Simulation summary

r2SCAN gives the (101) surface of SrH(OH) (P4/nmm) an ionization energy of 4.30 eV.

r2SCAN predicts that Rh4Pt (Immm) has a crystallographic density Dx of 14.35 g cm⁻³, a formation energy ΔEcp relative to the most competing phases of 7 meV/atom, an atomization energy per atom of 5.48 eV per atom and a total density of states (TDOS) at EF of 1.36 per eV per atom.

r2SCAN predicts that CuMg2(1 0 0) (Fddd) has a surface energy σ of 1.04 J/m².

r²SCAN, against HSE06's band edges predicts that substitutional Ca on the In site (CaIn) in InS (Pnnm) has a position of the defect's donor level below E_CBM of 1.45 eV, an acceptor ionisation energy (EA − EV) of 1.10 eV, a deepest defect level measured from the nearest band edge of 1.10 eV, a defect emission peak energy of 0.56 eV and a classical energy barrier to non-radiative capture at the defect of 0.14 eV.

r2SCAN gives Sc2Ge2O7 (P-1) a volume of 11.5 Å³ per atom.

r2SCAN predicts that PbRaCl2F2(0 0 1) (P4mm) has a surface energy σ of 0.21 J/m².

OFR2 predicts that Pt2Cr (I4/mmm) has a heat of formation of -0.36 eV per atom.

HSE06 gives CaNb2O6 (Pm-3) a theoretical min. direct gap of 3.26 eV and a theoretical band gap including spin-orbit coupling of 3.22 eV.

r²SCAN+rVV10 predicts that MoZnN2(11-20) (P63mc) has a surface energy σ of 2.82 J/m².

In the lab, Dy2O3 (Ia-3) shows a density of 8300 kg/m³. r2SCAN gives monoclinic Dy2O3 (C2/m) a crystallographic density Dx of 9.04 g cm⁻³ and a formation energy ΔEcp relative to the most competing phases of 29 meV/atom.

r2SCAN predicts that Nb2TiC3 (Immm) has a theoretical band gap Eg of 0.00 eV.

PBEsol predicts that Al18Co8FeMn9 (C2/m) (remark: the magnetic order is undecided) has a net magnetization of 0.46 μB per atom.

r2SCAN predicts that Os2Ta3(1 0 0) (Cmm2) has a surface energy σ of 3.09 J/m².

r2SCAN predicts that Al36FeTi36Zr35 (R-3m) (nonmagnetic calculation) has a heat of formation of -0.34 eV per atom.

r²SCAN+rVV10 predicts that the (010) surface of BeSiAs2 (Pna21) has a surface energy σ of 1.04 J/m².

r2SCAN predicts that Al3CuAs2Se2 (P-4m2) has a K0 of 74 GPa.